Calculated properties

- C-type Y₂O₃, atom: Y with 6 O at 2.25 to 2.33 Å: r²SCAN ΔSCF (remark: such values missed their lab check) Y 3d core-level binding energy shift relative to the average over Y sites in the perfect crystal -0.03 eV